Within r2SCAN, Sc$_3$Y in P-6m2 is found to have a net magnetic moment μ of 0.68 Bohr magnetons per atom.
B$_2$Ba$_2$ClO$_6$Y in P2$_1$/m was studied in r2SCAN, where its d$_{NN}$(B–O) equals 1.35 angstrom, its d$_{NN}$(Y–O) equals 2.25 angstrom, its d$_{NN}$(Ba–O) equals 2.63 angstrom and its d$_{NN}$(Ba–Cl) equals 3.18 angstrom.
C$_{12}$H$_{13}$N$_3$O$_4$ in Cc was studied in r2SCAN+rVV10, where its hole effective mass along the c axis equals 3.2 m_0.
Within r2SCAN, IrMoRh$_4$ in Cmmm is found to have an average volume per atom of 14.1 A^3/atom.